Calculated properties

Crystal	Symmetry	Theory	Mixing energy relative to In₃GaTe₂Se₂ and Al₃GaTe₂Se₂ in the R3m structure [meV/atom]
AlIn5Ga2Te4Se4	Pm	HSE06+D3	-2.147